- PtCo3Sn2Si2 in Pm: PET-OMat-S (machine-learned potential) formation energy per atom -0.22 eV atom⁻¹
- Y2ScAlN4 in P2/m, #10: GGA-PBEsol (remark: without LO-TO splitting) highest optical phonon frequency at Γ 637 cm-1